First-principles data

a-Al₂O₃-coated a-InGaZnO₄, In atom (bonded to 5 O at 2.08 to 2.44 Å; 2.4 Å from the defect's centre; 6.0 Å into the amorphous InGaZnO4 from the other interface) at an O vacancy with added F (charge +1; 6.0 Å into the amorphous InGaZnO4 from the interface) in a stack; DFT-HSE06 (remark: one small model of the interface; includes a wider rearrangement of the stack); ground-state intrinsic atomic orbital (IAO) charge on the indium atom: 1.12 e